In2MnBiS6 in No. 11 / r²SCAN+rVV10 / K0: 36 GPa